compound  space group  theory  calculated energy band gap [eV]
Bi4Te3Se3  R-3m  HSE06  0.66